{"formula": "orthorhombic Sn2SSe2Te", "sg": "Imm2", "case": "(110) facet, film 16.3 angstroms in thickness", "xc": "N12", "remark": "doubtful: it includes the strain energy of another functional's geometry", "surface energy [J/m²]": 0.15}